According to r2SCAN-D4/SMD//B3LYP-D4, Si–O scission (cluster: Si(OSiH3)(CH3)2-OSiH3, model for: low-k SiCOH, etchant: aq. H3PO4 with H3O⁺) (associative mechanism, 3 additional explicit waters, preformed etchant complex at 1 mol/L) (remark: this method missed its lab check; the change with temperature is unreliable) has a log10(k_Eyring/s⁻¹) per bond at 80 °C with 1 mol/L pre-associated etchant of -1.7 and a log10(k_Eyring/s⁻¹) per bond at 160 °C with 1 mol/L pre-associated etchant of -0.8. At the r2SCAN on HSE06 geometries level, an iridium atom occupying an aluminum lattice site in wurtzite aluminum nitride (charge -1, spin 3/2, about C3v symmetry, nucleus: Al with 4 N at 1.84 to 1.91 Å, 3.01 Å from the atom with the most spin, mean of 3 alike) shows a ²⁷Al C_Q of -4.47 MHz and a site spin magnetisation (Voronoi-cell integration) of 0.012 electrons. According to LAK on r2SCAN geometries, an O atom (bonded to 2 In and 1 Ga; 3.77 Å from the defect) at interstitial H (charge +1; as a hydroxyl; nearest metals Ga at 2.4 Å, Ga at 2.7 Å, In at 2.8 Å, In at 2.8 Å and In at 2.8 Å) in amorphous indium gallium oxide with an atomic In:Ga ratio of 1:1 (remark: such values missed their lab check; a learned potential made the glass) has an oxygen-17 quadrupolar coupling C_Q of 4.49 MHz. At the DFT-r2SCAN level, F on N's site with added H near the interface of SiO2 on the polar faces of GaN (in the GaN, 3.2 Å away from interface 1 with SiO2, gallium face (0001)) (remark: one site in one model; shallow levels aren't counted; its depth differs with its charge) shows a stable charge state at the VBM of GaN of 3 e and an equilibrium charge state with E_F at the conduction band edge of GaN of 1 e. According to DFT-PBEsol, the band of the symmetric N-H stretch of NH2 bonded to Hf (the higher in wavenumber of 2 such; one mode per cell) at the reacting site after the step N-H* + N-Hf(NH2)3* → (N)2Hf(NH2)2* + NH3 (earlier: HfCl4 binds at N-H and loses Cl as HCl, then NH3 replaces the grafted group's Cl with NH2, releasing HCl (three times)) on β-Si3N4(0001) with 6.0 NH2/nm² and 6.0 NH/nm² (A_cell = 1.5 nm²) (remark: the product may have lower forms) has an average bond length for the stretching mode of 1.022 Å. According to r2SCAN on r2SCAN+rVV10 geometries, the reaction Si-O + H2 → Si-H + H-O of one molecule with one Si-O bond in densified SiO2 glass (avg. over 3 typical bond sites) (remark: the same calculation in r2SCAN+rVV10 missed its lab check on reaction energies; the glass is a bond-switching model) has an energy change on reaction, starting from the free gas and the gas-free glass (negative when favoured) of 1.98 eV. According to TASK, extra O atom at an interstitial site near the amorphous Al2O3/amorphous SiO2 interface (0.5 Å into amorphous Al2O3 from interface 2, bonded to 1 O + 1 Si at charge +1 and to 1 Al + 1 Si at charge -2) (remark: one site in one model; shallow levels aren't counted; the defect moves or rebonds away from this site) has a q(E_F = E_VBM), a-Al2O3 of 0.00 e and a stable charge q with the Fermi energy at the amorphous Al2O3 conduction-band edge of -2 e. At the HISS + one-dimensional multiphonon theory with HSE06 coupling level, an aluminum vacancy defect in theta-aluminium oxide (at the Al site with 4 O neighbors (average distance 1.77 Å), spin moment 1 μB in the -2 charge state and 0 μB in the -3 charge state) (remark: an unsure charge correction; from an extrapolated curve; near or past the s-wave limit, so it only shows fast capture; such values missed their lab check badly, and real capture can be far faster) shows a direct non-radiative multiphonon capture cross-section for holes at 300 K, defect initially in charge state -3 of 2.9e-15 cm². At the DFT-r2SCAN level, a Zn atom (bonded to 3 O; to 4 O without the defect; 3.05 Å from the defect) at interstitial H (charge -1; as a hydroxyl; nearest metals Zn at 2.4 Å, Zn at 2.4 Å, Zn at 2.4 Å, Zn at 2.6 Å and Zn at 2.7 Å) in amorphous indium zinc oxide with an atomic In:Zn ratio of 1:5 (remark: such values missed their lab check; a learned potential made the glass; metals trap two of the electrons, and in HSE06 such forms are almost never as stable as charge +1; includes a lasting rearrangement of the glass) shows a nuclear quadrupole coupling constant C_Q of ⁶⁷Zn of -17.5 MHz and an electric-field-gradient (EFG) asymmetry η of 0.56. According to DFT-r2SCAN, Be substituting for Si at an undissociated screw dislocation in Si (silicon) (space group Fd-3m, no. 227) (Burgers vector 1/2⟨110⟩, line along ⟨110⟩, core structure: glide set, reconstructed with a double period, one defect per 15.4 Å of line) (remark: this method missed its lab check) has an E_b to the dislocation (E_b > 0 attractive), E_F − E_VBM = 0.21 eV of 0.66 eV and an E_b to the dislocation (E_b > 0 attractive), E_F − E_VBM = 0.57 eV of 0.31 eV. At the DFT-r2SCAN level, interstitial Pd in Mo2C (space group Pbcn) (remark: not checked against measurements) shows a solution energy of Pd relative to bulk Pd of 5.27 eV. According to PBEsol ΔSCF on r2SCAN+rVV10 geometries, a surface Co atom (bonded to 9 Co, and to W of the adsorbate; 0.1 Å below the adsorbate-free surface's top heavy atom) beside intact adsorbed WCl5 on adsorbate-free Co(0001) (adsorption density 1.19 nm⁻²) (remark: its lab check passed, but had no case like this; about the mean of a spin-split line) has a Co 2p3/2 binding energy shift relative to the substrate peak of 0.00 eV. According to r2SCAN+rVV10, the reaction H2O → OH* + H* (dissociative adsorption) on clean (110) surface of RuO2 (lateral cell area of 1.18 nm²) (remark: r2SCAN+rVV10's magnetism here may be an artefact) has a transition-state interatomic distance of the H–O bond broken in the reaction of 1.20 Å and a lower bound on the imaginary frequency of the transition state of 1015 1/cm. At the ωB97M-V/SMD//B3LYP-D4 level, the aqueous cleavage of the Ge-O bond of Ge(OH)-OGeOH (a cluster model of GeO) by H2O2 (keeping its O-O bond) (3 further explicit waters, etchant at 1 mol/L, associative path) (remark: this method missed its lab check) shows an E_el(reactant complex) − E_el(separated reactants) of -31.4 kJ mol⁻¹, an electronic energy ΔE of the first intermediate (an adduct) with the separated reactants as zero of -69.6 kJ mol⁻¹, an electronic energy of the second transition state (3 hydrogen transfers) with respect to the isolated reactants of -19.6 kJ mol⁻¹, an INT2 (adduct) electronic energy relative to infinitely separated reactants of -58.9 kJ mol⁻¹ and an electronic energy of the post-reactive complex measured from the reactants at infinite separation of -53.2 kJ mol⁻¹. At the r2SCAN+rVV10 level, a free-standing (001) slab of polar orthorhombic (Pca21) ZrO2 with 6 cation layers (polar axis along c, 1×2 supercell (53 Å²) with 2 OH⁻ adsorbed on the positive surface and 2 H⁺ on the negative surface, 2 La substituting for Zr and 1 oxygen vacancy, dopants in the outermost cation layer of the negative polar surface) (remark: not checked against measurements; sensitive to the arrangement of H; the k-mesh can miss a band edge) shows an ionization energy at the positive polar face of 6.64 eV, an IE of the P⁻ face of 5.27 eV, an electron affinity (EA) on the face with positive polarisation charge of 2.64 eV, an electron affinity of the negative polar surface of 1.27 eV and a theoretical energy band gap (counting any surface states) of 4.01 eV. At the HSE06 ΔSCF on r2SCAN geometries level, Hf on Ge's site next to P on Ge's site in alpha-quartz GeO2 (space group P3121) (charge +1, atom: O with 1 P at 1.52 Å and 1 Hf at 2.01 Å, 1.5 Å from the defect) (remark: such values missed their lab check) shows an O 1s binding energy shift with respect to the pristine bulk of 1.54 eV.